First-principles data

1. diamond-cubic carbon, Ar_i migration, neutral charge state: RPA+ on HSE06's orbitals (remark: At the highest saddle the closed shell isn't the lowest electronic state; r2SCAN's value in the smaller cell, where this and the later corrections are taken, differs from the larger cell's by 0.23 eV) migration energy barrier for 3D percolation 2.75 eV